With rev-vdW-DF2, we obtain for the reaction Ru(C6H6)(tmm)* → Ru(C6H6)* + tmm* on Ru(0001) precovered with 3.1 tmm per nm² (1.59 nm² cell, tmm: trimethylenemethane) (remark: this method missed its lab check on clean surfaces' barriers; only an estimate, as no saddle converged) an activation barrier relative to the adsorbed reactant of 6.50 eV and an apparent activation energy relative to the gas-phase reactant of 5.97 eV.
With RPBE//rev-vdW-DF2, we obtain for the reaction Ir(acac)(CO)2* → Ir(CO)2* + acac* on Ir(111) precovered with 5.0 O per nm² (1.61 nm² cell, acac: acetylacetonate) (remark: only an estimate, as no saddle converged) an activation barrier relative to the adsorbed reactant of 1.16 eV, an apparent activation energy relative to the gas-phase reactant of 0.86 eV and a change in transition-state energy from the clean surface, with both energies relative to the gas of 0.35 eV.
With optB88-vdW//rev-vdW-DF2, we obtain for the reaction Al(iPr-amd)(CH3)* → Al(iPr-amd)* + CH3* on Al-terminated NiAl(100) (iPr-amd: N,N'-diisopropylacetamidinate) (remark: the same calculation in rev-vdW-DF2 missed its lab check; a much lower path may exist) an activation barrier relative to the adsorbed reactant of 1.20 eV.
With rev-vdW-DF2, we obtain for the reaction Pt(CH3)3(Cp)* → Pt(CH2)(CH3)2(Cp)* + H* on Si-terminated PtSi(011) (axes b < a < c) precovered with 3.8 N(CH3)2 per nm² (periodic surface cell of 1.58 square nanometres) (remark: this method missed its lab check on clean surfaces' barriers) an activation barrier relative to the adsorbed reactant of 1.67 eV and an apparent activation energy relative to the gas-phase reactant of 1.16 eV.
With optB88-vdW//rev-vdW-DF2, we obtain for CF3C(O)CCO* dissociation into CC(CF3)O* and CO* on Rh(100) (remark: the same calculation in rev-vdW-DF2 missed its lab check) an activation barrier relative to the adsorbed reactant of 0.53 eV.
Calculations on H–O bond cleavage in adsorbed OH, leaving H* and O*, on RuAl(110) with mixed Al/Ru termination with rev-vdW-DF2 (remark: this method missed its lab check) yield an activation barrier relative to the adsorbed reactant of 0.80 eV.
With optB88-vdW//rev-vdW-DF2, we obtain for MoO2I2(ads) → MoO2I(ads) + I(ads) on Mo(321) at an Al precoverage of 5.4 nm⁻² (periodic surface cell of 1.11 square nanometres) (remark: the same calculation in rev-vdW-DF2 missed its lab check on clean surfaces' barriers; it may split as it lands) an activation barrier relative to the adsorbed reactant of 0.28 eV.
Calculations on the reaction Hf(MeCp)2(NH2)* → Hf(MeCp)2* + NH2* on Hf/N-terminated HfN(100) with optB88-vdW//rev-vdW-DF2 (remark: the same calculation in rev-vdW-DF2 missed its lab check) yield an activation barrier relative to the adsorbed reactant of 1.00 eV.
With optB88-vdW//rev-vdW-DF2, we obtain for the reaction Ti(CH3)2Cp2* → Ti(CH2)(CH3)Cp2* + H* on Si/Ti-terminated Ti5Si3(0001) (remark: the same calculation in rev-vdW-DF2 missed its lab check; the program warned about an electronic state; only an estimate, as no saddle converged) an activation barrier relative to the adsorbed reactant of 0.69 eV and an apparent activation energy relative to the gas-phase reactant of -1.13 eV.
Calculations on the reaction CoCp2* → Co(cyclo[CCHCHCHCH])(Cp)* + H* on Co/Si-terminated CoSi(100) precovered with 1.9 (Cp) per nm² (periodic surface cell of 1.56 square nanometres) with RPBE//rev-vdW-DF2 yield an activation barrier relative to the adsorbed reactant of 0.50 eV and a change in transition-state energy from the clean surface, with both energies relative to the gas of 0.38 eV.
Calculations on adsorbed AlClI2 → adsorbed AlI2 + adsorbed Cl on η2-CuAl(001) with Al/Cu termination, lattice axes labelled so that b < c < a with optB88-vdW//rev-vdW-DF2 (remark: the same calculation in rev-vdW-DF2 missed its lab check) yield an activation barrier relative to the adsorbed reactant of 0.30 eV and an apparent activation energy relative to the gas-phase reactant of -2.23 eV.
With optB88-vdW//rev-vdW-DF2, we obtain for *SiIN(C(CH3)(NCH3))(CH3) → *Me-amd + *SiI on CoSi2(110) (Co/Si-term.) (Me-amd: N,N'-dimethylacetamidinate) (remark: the same calculation in rev-vdW-DF2 missed its lab check) an activation barrier relative to the adsorbed reactant of 0.41 eV.
With r²SCAN+rVV10//rev-vdW-DF2, we obtain for SiHCl3* → SiCl3* + H* on F-precovered, Si-terminated tetragonal WSi2(112) (14.5 F/nm²) (periodic surface cell of 1.24 square nanometres) (remark: the same calculation in rev-vdW-DF2 missed its lab check on clean surfaces' barriers; the surface itself rearranges; the layer rearranges into a lower form than its reference; the layer has a lower arrangement that the search missed; counts from the reactant's rearranged layer; may include a further rebuilding of the surface; the barrier may be too low, as DFT didn't follow the whole path) an activation barrier relative to the adsorbed reactant of 1.68 eV.
With r²SCAN+rVV10//rev-vdW-DF2, we obtain for the reaction SiH3Cl* → SiH2Cl* + H* on Si-terminated NbSi2(10-12) precovered with 6.5 Br per nm² (1.53 nm² cell) (remark: the same calculation in rev-vdW-DF2 missed its lab check on clean surfaces' barriers; the surface itself rearranges; the layer rearranges into a higher form than its reference, and a lower one may exist; getting through the layer probably has a higher barrier) an activation barrier relative to the adsorbed reactant of 0.88 eV, a reverse barrier height, E_b,rev, from products at infinite separation on the surface of 0.84 eV and an apparent activation energy relative to the gas-phase reactant of 0.57 eV.
Calculations on the reaction HF* → F* + H* on Ru/Si-terminated CsCl-type RuSi(110) precovered with 14.4 F per nm² (periodic surface cell of 0.97 square nanometres) with rev-vdW-DF2 (remark: this method missed its lab check on clean surfaces' barriers; the surface itself rearranges; the layer rearranges into a lower form than its reference; an adsorbed state may be short-lived; the layer has a lower arrangement that the search missed; counts from the reactant's rearranged layer; the search may have missed a lower arrangement of the layer; may include a further rebuilding of the surface; the layer is metastable) yield an activation barrier relative to the adsorbed reactant of 1.50 eV.